First-principles data

surface-hydroxylated m-HfO2(-111) (2.3 OH_t and 2.3 OH_br per nm²), surface Hf atom (bonded to 6 O, and to O of the adsorbate; 2.0 Å below the adsorbate-free surface's top heavy atom) beside the adsorbed product of the step O-HfI3* + H2O → O-HfI2(OH)* + HI (earlier: HfI4 binds at O-H and loses I as HI), at a coverage of 0.76/nm² by r2SCAN+rVV10 (remark: the product may have lower forms) → shortest bond length Hf-O 2.07 Å, longest bond length Hf-O 2.21 Å, bond length Hf-O (to the adsorbate) 2.23 Å